Calculated properties

Formula, Symmetry, Case, Method, Remark, Result
cubic CoCuAl2 intermetallic, "Fm-3m, no. 225", "nickel-on-copper substitution (Ni_Cu), 1 out of 8", BEEF-vdW, -, DOS within ~0.4 eV of EF 0.544 states/eV per atom
CePdIn4, Cmcm, -, r2SCAN, -, DOS within ~0.4 eV of EF 0.548 states/eV per atom; largest local magnetic moment (spin contribution) 1.055 μ_B
tetragonal calcium palladium nickel arsenide Ca2Pd3NiAs4, "P-4m2, no. 115", -, HSEsol, -, DOS within ~0.4 eV of EF 0.384 states/eV per atom
tetragonal dysprosium iron silicide DyFeSi, "P4/nmm, no. 129", -, PBEsol+U, "doubtful: the run may have ended in a false, metastable or unconverged electronic or spin state", DOS within ~0.4 eV of EF 1.496 states/eV per atom; spin polarisation near the Fermi level -40.37 %; largest local magnetic moment (spin contribution) 4.300 μ_B
rhombohedral SrRuIr2Ga4 intermetallic, "R-3m, no. 166", -, HSE06, -, DOS within ~0.4 eV of EF 0.289 states/eV per atom
C40 VSi2, -, -, OFR2, -, DOS within ~0.4 eV of EF 0.458 states/eV per atom
tetragonal yttrium zinc rhodium germanide YZnRhGe2, "I-4m2, no. 119", "neutral rhodium-site vacancy (V_Rh), simulation box of 25 atoms", HSE06, -, DOS within ~0.4 eV of EF 0.281 states/eV per atom
monoclinic BaIn3Bi2 intermetallic, "C2/m, no. 12", -, PBEsol, -, DOS within ~0.4 eV of EF 0.406 states/eV per atom; arithmetic mean of the Voigt and Reuss shear moduli 11.23 GPa; VRH-averaged elastic modulus E 28.94 GPa; Voigt-Reuss-Hill Poisson ratio ν_VRH 0.288; polycrystalline longitudinal sound velocity 2.180 km/s; vt (polycrystal) 1.189 km/s